Computed values

r2SCAN predicts that LaMg₂Al₉ (R3̄m) has a C_abs/V of a small sphere in water (400–700 nm) of 7.9 μm²/μm³ and a C_abs/V of a small sphere in water (700–1350 nm) of 2.1 μm²/μm³. r2SCAN gives YZrAl₄ (F4̄3m) a C_abs/V of a small sphere in water (400–700 nm) of 11 μm²/μm³ and a C_abs/V of a small sphere in water (700–1350 nm) of 3.1 μm²/μm³. r²SCAN+rVV10 gives Ca₂AgSb (Fm3̄m) a C_abs/V of a small sphere in water (400–700 nm) of 17 μm²/μm³ and a C_abs/V of a small sphere in water (700–1350 nm) of 9.3 μm²/μm³. r²SCAN+rVV10 predicts that BaPdAgSb2 (P4/nmm) has a C_abs/V of a small sphere in water (400–700 nm) of 23 μm²/μm³ and a C_abs/V of a small sphere in water (700–1350 nm) of 7.9 μm²/μm³. r2SCAN predicts that TiNb₂Rh₃ (Cmmm) has a C_abs/V of a small sphere in water (400–700 nm) of 9.9 μm²/μm³ and a C_abs/V of a small sphere in water (700–1350 nm) of 4.2 μm²/μm³. r2SCAN gives Fe3Rh4Ge (P4/mmm) a C_abs/V of a small sphere in water (400–700 nm) of 9.5 μm²/μm³ and a C_abs/V of a small sphere in water (700–1350 nm) of 2.6 μm²/μm³. r2SCAN predicts that Zr₅Rh₂Al₄ (Pbam) has a C_abs/V of a small sphere in water (400–700 nm) of 13 μm²/μm³ and a C_abs/V of a small sphere in water (700–1350 nm) of 4.1 μm²/μm³. r2SCAN gives Pt₄Cu₂In₂B (I4/mmm) a C_abs/V of a small sphere in water (400–700 nm) of 18 μm²/μm³ and a C_abs/V of a small sphere in water (700–1350 nm) of 7.4 μm²/μm³.